Simulation summary

SrCuBi (space group P-6m2) by TM (remark: doubtful: it includes the strain energy of another functional's geometry) -> formation energy -0.46 eV per atom
Sr$_5$Si$_4$, film, in (010) orientation,, with a thickness of about 7 Å by DFT-PBEsol -> calculated band gap E$_g$ 0.00 eV